Q: What does LAK ΔSCF on r2SCAN geometries give for a Zn atom (neighbours O at 1.89, 1.90 and 1.90 Å; nearest metal Zn at 3.01 Å; 2.31 Å from the defect) at an O vacancy (charge +2; the missing O was bonded to 1 In and 3 Zn; nearest metals Zn at 2.0 Å, Zn at 2.3 Å, In at 2.4 Å, Zn at 2.6 Å and Zn at 3.3 Å) in amorphous InGaZnO_x (In/Ga/Zn molar ratio 1/1/4) (remark: not checked against measurements; a learned potential made the glass; without the cell's charged background, about 0.2 eV higher per unit of positive charge)?
A: The Zn 2p binding energy relative to the average for zinc in the defect-free film is 0.88 eV.

Q: What does PBEsol give for polar Pca2₁ HfO2 with cation-site La and anion-site F fractions of 6.25% and 3.12% respectively (zero stress, single Hf30La2O62F2 SQS, single domain, axis 1 ∥ long axis, axis 3 ∥ P (fluorite reference)) (remark: not checked against measurements)?
A: The piezoelectric coefficient d33 is -2.2 pm/V, the piezoelectric coefficient d31 is -3.4 pm/V, the piezoelectric coefficient d32 is -1.2 pm/V, the piezoelectric coefficient d15 is -3.1 pm/V, the piezoelectric coefficient d24 is 8.6 pm/V and the piezoelectric strain coefficient d33,f of a laterally clamped film, along c is -3.71 pm/V.

Q: What does ωB97M-V/SMD//B3LYP-D4 give for the aqueous cleavage of the Ge-H bond of GeH(GeH3)2-H (a cluster model of germanium) by water (helped by H3PO4) (3 further explicit waters, etchant at 1 mol/L, direct path with no adduct) (remark: this method missed its lab check)?
A: The electronic energy of the transition state relative to the separated reactants (Ge-O forms, Ge-H breaks and 3 H transfers) is 101.2 kJ/mol and the electronic energy of the product complex relative to the isolated reactants is -10.3 kJ/mol.

Q: What does RPBE//rev-vdW-DF2 give for HBr* + * → Br* + H* on Al-terminated Al3Ta(110), with * a surface site (remark: not checked against measurements)?
A: The energy change of the surface reaction, each species adsorbed on its own is -1.27 eV.

Q: What does r2SCAN give for H migration by the interstitial mechanism in diamond-cubic Ge [Fd-3m] (path: the lowest for long-range travel, charge +1)?
A: The migration barrier is 0.59 eV.

Q: What does PBEsol with a finer k-mesh on r2SCAN+rVV10 geometries give for (0001)-oriented wurtzite AlN between short-circuited (110)-oriented MoSi2 electrodes (8 cation planes thick, tetragonal MoSi2 strained to fit the film, abrupt single-domain model) (remark: the same calculation in HSE06 missed its lab check; an electrode reconstructed)?
A: The electron barrier height for polarization directed away from the interface is 2.33 eV, the n-type Schottky barrier with polarisation pointing towards the interface is 2.29 eV, the p-type SBH (polarization away from the interface) is 1.88 eV and the φBp at the interface where P points from the film into the electrode is 1.93 eV.

Q: What does BEEF-vdW on rescaled rev-vdW-DF2 geometries give for subsurface interstitial O under the Al-terminated θ-CuAl2(001) surface (the most weakly bound atom of an adsorbed layer of 5.5 O atoms/nm² (4 per cell), with the others left on the surface, most stable site up to 2.15 Å deep) (remark: the same calculation in rev-vdW-DF2 missed its lab check on pure metals)?
A: The energy referenced to oxygen adsorbed on the surface is 0.96 eV.

Q: What does r2SCAN ΔSCF on r2SCAN+rVV10 geometries give for a C atom (in C4F6; bonded to 2 C and F) of reacted hexafluorobutadiene (inserted into a surface Si-O bond) on dried non-crystalline SiO2 with strained, surface-exposed Si and free OH at an areal density of 1.4 nm⁻² (θ = 0.69 nm⁻²) (remark: not checked against measurements; one small patch, and a learned potential made the glass; the surface is metastable, as it has a lower form; other products may be lower)?
A: The core-level C 1s binding-energy shift (relative to C bonded to 2 C and F in gaseous C4F6) is -0.81 eV, the initial-state part of the C 1s shift (relative to C bonded to 2 C and F in gaseous C4F6) is -0.03 eV and the final-state (screening) part of the C 1s shift (relative to C bonded to 2 C and F in gaseous C4F6) is -0.78 eV.

Q: What does scalar-relativistic r2SCAN give for an isolated Na⁰–P⁰ atom pair (lowest electronic state identified)?
A: The highest occupied molecular orbital energy at a separation of 0.8 Å is -4.94 eV, the highest occupied molecular orbital energy at a separation of 0.9 Å is -4.80 eV, the highest occupied molecular orbital energy at a separation of 1 Å is -4.71 eV, the highest occupied molecular orbital energy at a separation of 1.1 Å is -4.66 eV, the highest occupied molecular orbital energy at a separation of 1.2 Å is -4.62 eV and the highest occupied molecular orbital energy at a separation of 1.3 Å is -4.57 eV.

Q: What does transition-state theory on r2SCAN+rVV10 give for one Xe atom in a-SiC:H with 42 at.% H (modeled as Si40C44H60) (diffusion bottleneck in a single cell, its center 1.04 Å from the closest atom of the guest-free glass, closest contact d(Xe–H) = 2.36 Å) (remark: not checked against measurements; the glass is a bond-switching model; the top is approximate, as no saddle converged; uncertain by an order of magnitude or more; a real film may be far more permeable)?
A: The cell-specific log10 permeability (mol/(m s Pa), dilute gas, T = 25 °C) is -88.2, the cell-specific log10 permeability (mol/(m s Pa), dilute gas, T = 200 °C) is -61.0 and the cell-specific log10 permeability (mol/(m s Pa), dilute gas, T = 400 °C) is -47.3.

Q: What does r2SCAN+rVV10 give for the reaction SiMe3(NMe2) → C5H14NSi* + H* (by C-H scission; SiMe3(NMe2) = (dimethylamino)trimethylsilane) on H-terminated Co(0001) with one H atom in every fcc hollow (surface cell area 0.84 nm²) (remark: this method missed its lab check on barriers)?
A: The activation barrier from the adsorbed state is 1.98 eV and the ΔETS (vs. separated reactants) is 1.34 eV.

Q: What does harmonic transition-state theory on RPBE//rev-vdW-DF2 give for the splitting of Ti(C2H4)I3* into TiI3* and C2H4* on the Al3Ti(110) surface with aluminum as the outermost layer (remark: the program warned about an electronic state)?
A: The log10 of the forward rate coefficient in s⁻¹ at 200 °C is 9.7, the log10 of the forward rate coefficient in s⁻¹ at 300 °C is 10.4, the log10 of the forward rate coefficient in s⁻¹ at 400 °C is 10.8 and the log10 of the backward rate constant in site⁻¹ s⁻¹ at 300 °C and unit coverages is 11.2.

Task: estimate the transition-state theory on ωB97M(2)//PBE0-D3(BJ) result for the gas-phase reaction La(iPrCp)3 + NH3 → La(iPrCp)2(NH2) + iPrCpH (remark: not checked against measurements; the saddle lies below the separated products; the barrier from the reactants' complex may be much higher).
Answer: log10 of the pseudo-first-order rate constant in s⁻¹ at 100 Pa of co-reactant and 200 °C -8.6, log10 of the pseudo-first-order rate constant in s⁻¹ at 100 Pa of co-reactant and 300 °C -6.6 and log10 of the pseudo-first-order rate constant in s⁻¹ at 100 Pa of co-reactant and 400 °C -5.2

Q: What does PBEsol (partly with r2SCAN force constants) + T-matrix and Boltzmann transport give for Sn on Hf's site in monoclinic HfO2 [P21/c] (charge -2, no free-carrier scattering, 1e20 defects/cm³, averaged over directions) (remark: the same calculation in r2SCAN missed its lab check on dopants that give free carriers; the defect's scattering is probably a little low; the host's anharmonic force constants fit less well than usual)?
A: The phononic thermal conductivity kph at 200 K is 16.5 W m-1 K-1, the phononic thermal conductivity kph at 400 K is 8.40 W m-1 K-1 and the phononic thermal conductivity kph at 600 K is 5.84 W m-1 K-1.

Task: estimate the r2SCAN+rVV10 result for MeSO3H adsorbed on bare β-Mo2N(001) (coverage 0.69 × 10¹⁴ cm⁻², molecular state) (remark: this method missed its lab check; the surface is metastable, as it has a lower form; at best metastable, as a reacted form is lower in r2SCAN+rVV10).
Answer: adsorption energy E_ads (negative = exothermic) -1.48 eV

Task: estimate the DD-r2SCAN result for a Tc interstitial (Tc_{i}) in c-Si (M_tot = 0 μ_B at q = +1, M_tot = 1 μ_B at q = 0).
Answer: ΔQ in the one-dimensional configuration coordinate diagram (+1/0) 0.40 amu^½ Å and maximum atomic displacement between charge states +1 and 0 0.01 Å

Task: estimate the PBEsol + Landauer transport result for substitutional Mn on the Mo site at the (112)[1-10] symmetric tilt grain boundary of C11b MoSi2 (boundary loaded with 2.44 solute atoms per nm²) (remark: the same calculation in r2SCAN missed its lab check on pure metals' clean boundaries; what a magnetic solute adds depends strongly on the functional; the functionals differ on the solute's moment; may not be converged; sensitive to the cell, as the crystal has few channels).
Answer: added area-specific resistance vs. the undoped boundary 8 fΩ m², specific resistance (resistance × area) 21.7 fΩ m², mean electron reflectivity 75.8 % and ballistic Landauer conductance per unit area 0.03496 ×10¹⁵ S/m²

Task: estimate the r2SCAN+rVV10 result for one He atom in OSG network (SiCOH) of composition Si30C10O55H30 with a third as many CH3 groups as silicon atoms (transition state at the bottleneck of one cell, ring of 9 Si and 9 O atoms, centered 2.13 Å from the nearest atom of the unperturbed glass, shortest contact He–H 2.21 Å) (remark: the glass is a bond-switching model; the top is approximate, as no saddle converged).
Answer: He Bader charge -0.02 e, max. atomic displ. (host atoms) 0.15 Å and ΔE_strain of the amorphous host 0.01 eV

Q: What does detailed balance with unit sticking on rev-vdW-DF2 give for Ir(CH2CHCHCH2)Cp adsorbed on Ir(111) (remark: this method missed its lab check on binding energies)?
A: The log10(k_des/s⁻¹) at 200 °C is 7.4, the log10(k_des/s⁻¹) at 300 °C is 9.2 and the log10(k_des/s⁻¹) at 400 °C is 10.5.

Task: estimate the HSE06 result for interstitial C near the interfaces of SiO2 on 4H-SiC(0001) and (000-1) (d = 0.5 Å on the 4H-SiC side of interface 1 with SiO2, Si face (0001), bonding 2C+1Si (q = +2), 1C+3Si (q = -2)) (remark: one site in one model; this method missed its lab check; includes rebonding).
Answer: fixed-geometry +1 → 0 level above the valence-band edge of 4H-SiC 2.80 eV, ionic relaxation energy in charge state 0 after a vertical transition from charge state +1 1.49 eV, fixed-geometry 0 → +1 level above the valence-band edge of 4H-SiC 0.65 eV, ionic relaxation energy in charge state +1 after a vertical transition from charge state 0 0.66 eV and ΔQ = (Σ mi ΔR_i²)^½ between charge states +1 and 0 9.9 amu^½ Å

Task: estimate the HSE06 result for an O vacancy near the interface of HfO2/SiO2 on Si(001) (1.6 Å into the amorphous HfO2 from interface 2, the first interface of SiO2 with HfO2, at a site bonded to 3 Hf) (remark: one site in one model; one charge is only metastable; the glass itself may hold the carrier; the defect moves or rebonds away from this site; this method missed its lab check).
Answer: (+1/0) charge transition level above the Si VBM 1.31 eV, distance of the (+1/0) trap level below EC of Si -0.18 eV, ε(+1/0) − E_VBM, a-SiO2 4.81 eV, trap depth below the conduction band of amorphous SiO2, +1/0 transition 2.66 eV, ε(+1/0) − E_VBM, a-HfO2 4.50 eV and trap depth below the conduction band of amorphous HfO2, +1/0 transition 1.06 eV

Q: What does r2SCAN+rVV10 give for epitaxial Al strained to the in-plane lattice of Nb(100) (3 ML coverage)?
A: The vacuum level relative to the Fermi level is 4.67 eV, the d_min(first layer–Nb_sub) is 2.78 Å, the net Bader charge per atom of the first layer is 0.05 e and the magnitude of the Hirshfeld spin moment per top-layer atom is 0.00 Bohr magnetons.

Q: What does rev-vdW-DF2 give for cyclo[CCHCHCHCH] adsorbed on Si-terminated C54-TiSi2(111) precovered with 8.8 Si per nm² (1.36 nm² cell) (remark: this method missed its lab check on clean surfaces)?
A: The formation energy relative to CH4(g) and H2(g) is 5.92 eV.

Task: estimate the r2SCAN+rVV10 result for Pca2_1 Hf0.5Zr0.5O2:V with 12.5% V and 3.12% charge-compensating vacancies, both on the cation sublattice (zero stress, single Zr14Hf13V4O64 SQS, single domain, axis 1 ∥ long axis, axis 3 ∥ P (fluorite reference)) (remark: not checked against measurements).
Answer: elastic stiffness constant C44 61 GPa, elastic stiffness constant C55 19 GPa and elastic stiffness constant C66 72 GPa

Q: What does r2SCAN give for In-Nb co-doped m-ZrO2 (P21/c), 3.12 cat% In and 3.12 cat% Nb (fully relaxed Zr30InNbO64 supercell, one special quasi-random structure) (remark: not checked against measurements)?
A: The shortest axis of the pseudocubic unit cell is 5.149 Å, the intermediate edge length of the pseudocubic cell is 5.221 Å and the longest pseudocubic lattice parameter is 5.329 Å.

Q: What does RPBE//rev-vdW-DF2 give for CH4 adsorbed on the Al-terminated (110) surface of γ-TiAl (remark: the same calculation in rev-vdW-DF2 missed its lab check)?
A: The E_ads (negative if bound) is 0.04 eV.

Task: estimate the r2SCAN-D4//PBE0-D3(BJ) result for the gas-phase reaction SiCl4(NH2Me) → SiCl4 + MeNH2 (remark: not checked against measurements).
Answer: bond dissociation energy at 298 K (as an enthalpy) 22.9 kJ/mol

Q: What does r2SCAN+rVV10 give for polar orthorhombic HfO2 with Ti substituting for 18.8% of the cations (zero stress, one Hf26Ti6O64 SQS supercell, coherent switching path through the t-phase) (remark: not checked against measurements; the tetragonal structure is distorted)?
A: The ferroelectric switching barrier is 61.5 meV per formula unit, the E_reversed − E_initial (dopants fixed in place) is -1.7 meV per formula unit and the spontaneous polarisation along c, taken as half the switched charge is 53.4 μC/cm².

Task: estimate the rev-vdW-DF2 result for adsorbed Ta(CH2)(CH3)2Cl2 on Si-terminated TaSi2(10-12).
Answer: net Bader charge of the adsorbate -1.74 e, adsorption-induced work function change at a coverage of one adsorbate per 1.53 nm² -0.09 eV and maximum harmonic vibrational wavenumber of the adsorbate 3019 1/cm

Task: estimate the PBEsol (partly with r2SCAN force constants) + T-matrix and Boltzmann transport result for a Mn substitutional on In (MnIn) in cubic InP [F-43m] (q = -1, 5 unpaired spins, without phonon-carrier scattering) (remark: the same calculation in r2SCAN missed its lab check on dopants that give free carriers; the defect's scattering is probably a little low; leaves out scattering by the defect's spin or reorientation; the change in the bonds probably reaches beyond the atoms calculated).
Answer: critical defect concentration for a 10% drop in κL at room temperature 9.6e+18 per cm³ and critical defect concentration for a 50% drop in κL at room temperature 1.5e+20 per cm³

Task: estimate the CCSD(T)//ωB97X-D3(BJ) result for the gas-phase dissociative ionization e⁻ + SnMeCl3 → SnCl3⁺ + CH3 + 2 e⁻ (remark: not checked against measurements).
Answer: reaction threshold energy from thermochemistry at 0 K 11.60 eV

Q: What does r2SCAN on r2SCAN+rVV10 geometries give for reacted MoCl5 (split into Cl4Mo (on Ni and Si) and Cl (on Si)) on bare NiSi (010) substrate (Pnma axes, b < a, c) (θ = 0.89 nm⁻²) (remark: the thin slab distorts; the surface is metastable, as it has a lower form; other products may be lower)?
A: The electron work function (EWF) with adsorbate is 4.95 eV.